ωB97M-V//ωB97X-D3(BJ) gives gaseous Si(NEt2)2 (name: bis(diethylamido)silicon) a cation relaxation energy (E_relaxed − E_neutral geometry) of -0.33 eV.

ωB97M-V//ωB97X-D3(BJ) gives gaseous SiCl2I2 (name: dichlorodiiodosilane) a cation relaxation energy (E_relaxed − E_neutral geometry) of -0.48 eV and a change in anion energy upon geometry optimization from the neutral structure of -1.25 eV.

ωB97M-V//ωB97X-D3(BJ) gives gaseous Co(MeCp) (name: (methylcyclopentadienyl)cobalt) a cation relaxation energy (E_relaxed − E_neutral geometry) of -0.04 eV and a change in anion energy upon geometry optimization from the neutral structure of -0.04 eV.

ωB97M-V//ωB97X-D3(BJ) predicts that gaseous AlCl2 (name: aluminium dichloride) has a cation relaxation energy (E_relaxed − E_neutral geometry) of -1.00 eV and a change in anion energy upon geometry optimization from the neutral structure of -0.52 eV.

ωB97M-V//ωB97X-D3(BJ) predicts that gaseous MoCl2(PMe3)2 (name: dichlorobis(trimethylphosphine)molybdenum) (remark: a ground state's spin is unsure) has a cation relaxation energy (E_relaxed − E_neutral geometry) of -0.75 eV and a change in anion energy upon geometry optimization from the neutral structure of -0.21 eV.

ωB97M-V//ωB97X-D3(BJ) gives gaseous Mo(NtBu)(OH) (name: (tert-butylimido)(hydroxo)molybdenum) a cation relaxation energy (E_relaxed − E_neutral geometry) of -0.41 eV and a change in anion energy upon geometry optimization from the neutral structure of -0.05 eV.

ωB97M-V//ωB97X-D3(BJ) gives gaseous RuOBr2 (name: dibromooxoruthenium) (remark: a ground state's spin is unsure) a cation relaxation energy (E_relaxed − E_neutral geometry) of -0.08 eV and a change in anion energy upon geometry optimization from the neutral structure of -0.28 eV.

ωB97M-V//ωB97X-D3(BJ) gives gaseous Ni(OAc) (name: (acetato)nickel) a cation relaxation energy (E_relaxed − E_neutral geometry) of -0.19 eV.

ωB97M-V//ωB97X-D3(BJ) predicts that gaseous GaMe2(nBu) (name: butyldimethylgallium) has a cation relaxation energy (E_relaxed − E_neutral geometry) of -0.94 eV.

ωB97M-V//ωB97X-D3(BJ) predicts that gaseous Te(OMe) (name: methoxotellurium) has a cation relaxation energy (E_relaxed − E_neutral geometry) of -0.12 eV and a change in anion energy upon geometry optimization from the neutral structure of -0.14 eV.

ωB97M-V//ωB97X-D3(BJ) predicts that gaseous CuCl(PH3) (name: chloro(phosphine)copper) has a cation relaxation energy (E_relaxed − E_neutral geometry) of -0.13 eV.

ωB97M-V//ωB97X-D3(BJ) predicts that gaseous Sn(NH2)2 (name: diamidotin) has a cation relaxation energy (E_relaxed − E_neutral geometry) of -0.42 eV.